Calculated properties

KO2RbZn in I4mm by r2SCAN -> density 3.397 g/cm³, mean distance to the nearest neighbour 2.148 Å, lattice constant a 4.019 Å, lattice constant c 13.43 Å, mean distance from the Zn site to its 2 nearest neighbours 1.752 Å
C3NScSn3 in Pm by HSE06 -> density 5.998 g/cm³, mean distance to the nearest neighbour 2.145 Å, lattice constant a 5.698 Å, lattice constant b 3.563 Å, lattice constant c 6.153 Å, β of the conventional cell 90.27 °
BaMgN12 in F222 by r2SCAN -> density 2.781 g/cm³, mean distance to the nearest neighbour 1.377 Å, lattice constant a 5.704 Å, lattice constant b 11.48 Å, lattice constant c 12.02 Å, mean distance from Ba to its 8 nearest neighbours 2.834 Å
Au3F5HLi3 in Cm by HSE06 -> density 7.925 g/cm³, mean distance to the nearest neighbour 1.885 Å, lattice constant a 5.239 Å, lattice constant b 9.063 Å, lattice constant c 6.479 Å, β of the conventional cell 105.4 °
IrPt in Pmmn by r2SCAN -> density 21.82 g/cm³, mean distance to the nearest neighbour 2.686 Å, lattice constant a 2.756 Å, lattice constant b 3.873 Å, lattice constant c 5.522 Å, mean distance from the Ir site to its 12 nearest neighbours 2.740 Å
ordered Ba0.5Ca0.5 in Pmmn by PBEsol -> density 3.079 g/cm³, mean distance to the nearest neighbour 4.042 Å, lattice constant a 4.067 Å, lattice constant b 6.626 Å, lattice constant c 7.102 Å, mean distance from the Ca site to its 12 nearest neighbours 4.070 Å
LaLuO3 in P6_3/mmc by HSE06 -> density 7.441 g/cm³, mean distance to the nearest neighbour 2.227 Å, lattice constant a 3.805 Å, lattice constant c 12.88 Å, mean distance from the Lu site to its 5 nearest neighbours 2.185 Å
Ag2CdSe4Si in I-42m by r2SCAN -> density 5.425 g/cm³, mean distance to the nearest neighbour 2.430 Å, lattice constant a 5.833 Å, lattice constant c 12.09 Å, mean distance from the Si site to its 4 nearest neighbours 2.294 Å